First-principles data

## alpha-aluminium oxide, (H_i–Ga_Al) defect complex, charge +1, atom: Al with 6 O at 1.78 to 2.17 Å, 2.1 Å from the defect
PBEsol ΔSCF on r2SCAN geometries results
remark: such values missed their lab check, which had only other elements
ΔBE(Al 2p) vs. defect-free bulk: 0.65 eV

## a-Al2O3/a-InGaZn4O7 stack, Al atom (bonded to 4 O at 1.70 to 1.80 Å; 1.8 Å from the defect's centre; 3.3 Å into the amorphous Al2O3 from the interface) at an O vacancy (charge +2; 5.1 Å into the amorphous Al2O3 from the interface) in a stack
HSE06 ΔSCF results
remark: atoms' shifts narrowly missed their lab check; one small model of the interface; includes a wider rearrangement of the stack; the frozen core made Al's shifts 12% off in test molecules
Al 2p core-level shift with respect to the mean binding energy in the interior of a-Al2O3 without the defect: 0.69 eV